Calculated properties

With DFT-PBEsol, we obtain for platinum monogermanide (PtGe) (space group #44) an electronic DOS in a window of about ±0.4 eV centered on the Fermi energy of 0.442 states/eV per atom and a frequency of the highest optical mode at Γ in the computed cell of 274.4 cm^-1. With HISS+SOC, we obtain for ZnHg3CdS5 (space group #160) a calculated lowest direct band-gap energy E_dir of 1.290 eV.